[DFT (r2SCAN)] Ga6ScY2 in P6/mmm: average DOS within approximately ±0.2 eV of the Fermi level = 0.433 states/eV per atom
[DFT (LDA)] AlV3(110) surface in P4/mmm, film thickness 4.3 Å: average DOS within approximately ±0.2 eV of the Fermi level = 1.520 states/eV per atom
[MGGAC] NiPt in P3m1, (11-20) surface, 8.0 Å film: average DOS within approximately ±0.2 eV of the Fermi level = 0.699 states/eV per atom, spin polarisation near the Fermi level = -55.63 %, maximum site-projected spin moment = 1.270 Bohr magnetons
[DFT (LDA)] SeTeZr in Cm, atomically thin sheet, 2 ML: average DOS within approximately ±0.2 eV of the Fermi level = 0.211 states/eV per atom
[DFT (r2SCAN)] BIr in P-6m2: average DOS within approximately ±0.2 eV of the Fermi level = 0.375 states/eV per atom, mean Fermi velocity ⟨vF⟩ = 4.443 10⁵ m/s
[DFT-PBEsol] Ru5Ta2V(100) surface in Pbam, film thickness 5.3 Å: average DOS within approximately ±0.2 eV of the Fermi level = 0.818 states/eV per atom
[DFT (r2SCAN)] MgYPdAg in F-43m: average DOS within approximately ±0.2 eV of the Fermi level = 0.622 states/eV per atom, mean Fermi velocity ⟨vF⟩ = 6.222 10⁵ m/s
[DFT (LDA)] Si6TaV2(001) surface in C222, film thickness 6.4 Å: average DOS within approximately ±0.2 eV of the Fermi level = 0.950 states/eV per atom
[GAM] AgCu(001) surface in P21/m, film thickness 17.9 Å: average DOS within approximately ±0.2 eV of the Fermi level = 0.278 states/eV per atom
[DFT-PBEsol] Zr3NbAl2C2 in P3m1, (11-20) surface, 4.8 Å film: average DOS within approximately ±0.2 eV of the Fermi level = 0.712 states/eV per atom
[hybrid DFT (HSE06)] Nb2Ta8Zr, (001) slab, thickness ≈ 7 Å, indices referred to the ordered cell, Hf substituted for the outermost Ta: average DOS within approximately ±0.2 eV of the Fermi level = 0.874 states/eV per atom
[DFT (r2SCAN)] YNiAl4Ge2 in R-3m, (11-20) surface, 6.1 Å film: average DOS within approximately ±0.2 eV of the Fermi level = 0.365 states/eV per atom